At the LMBJ level, Sb at the Si position (SbSi) in Mg2 O4 Si1 (Cmc2<sub>1</sub>, orthorhombic) (1 in 6) shows a total magnetization of the cell of 1 μB and a max. atomic spin moment m<sub>s</sub> of 0.262 μB.

According to GGA-PBEsol, a neutral Cu interstitial in NaSrRhF6 (P312) (27-atom cell) has a total magnetization of the cell of 1 μB and a max. atomic spin moment m<sub>s</sub> of 0.421 μB.

According to vdW-DF2, Ge at the Ta position (GeTa) in β-Li<sub>3</sub>TaO<sub>4</sub> (1 in 4) has a total magnetization of the cell of 1 μB and a max. atomic spin moment m<sub>s</sub> of 0.383 μB.

At the LDA level, Au at the Y position (AuY) (site 1 of 2) in cubic Y<sub>2</sub>O<sub>3</sub> (1 in 16) shows a total magnetization of the cell of 1.998 μB and a max. atomic spin moment m<sub>s</sub> of 0.816 μB.

At the revTPSS level, neutral interstitial C (C<sub>i</sub>) in C6 Co1 Cs2 Li1 N6 (Fm-3m, cubic) (32-atom cell) shows a total magnetization of the cell of 2 μB and a max. atomic spin moment m<sub>s</sub> of 0.916 μB.

According to r²SCAN+rVV10, Si at the P position (SiP) in Fe2 O7 P2 (C2/m, monoclinic) (1 in 6) has a total magnetization of the cell of 25 μB and a max. atomic spin moment m<sub>s</sub> of 3.726 μB.

At the r²SCAN+D3(BJ) level, a neutral vacant N site (VN) (site 3 of 5) in Cs1 N9 Sr1 (C2/c, monoclinic) (44-atom cell) shows a total magnetization of the cell of 1 μB and a max. atomic spin moment m<sub>s</sub> of 0.171 μB.

According to r²SCAN+D3(BJ)-ATM, neutral interstitial Cu (Cu<sub>i</sub>) in chalcocyanite (CuSO<sub>4</sub>) (48-atom cell) (remark: not the ground state) has a total magnetization of the cell of 7 μB and a max. atomic spin moment m<sub>s</sub> of 0.667 μB.

According to r²SCAN, a neutral vacant Cu site (VCu) in Cu1 Ga1 O4 Pd1 (Imma, orthorhombic) (28-atom cell) has a total magnetization of the cell of 1 μB and a max. atomic spin moment m<sub>s</sub> of 0.374 μB.

According to LDA, a neutral As antisite on the Be site (AsBe) in As1 Be1 H1 Sr1 (P4/nmm, tetragonal) (32-atom cell) (remark: doubtful) has a total magnetization of the cell of 0.001 μB and a max. atomic spin moment m<sub>s</sub> of 0.000 μB.

At the r²SCAN level, a neutral vacant Zr site (VZr) in I2 S2 Zr1 (C2/m, monoclinic) (30-atom cell) shows a total magnetization of the cell of 1.974 μB and a max. atomic spin moment m<sub>s</sub> of 0.375 μB.

According to LDA, Sc at the W position (ScW) (next to 6 S) in Mo2 S5 Te3 W2 (P3m1, trigonal) (1 in 6) (remark: doubtful) has a total magnetization of the cell of 0.000 μB and a max. atomic spin moment m<sub>s</sub> of 0.000 μB.